DFT results

Formula  Method  E − E(P6522) [meV/atom]
high quartz (silicon dioxide)  Vashishta (force field)  -31.15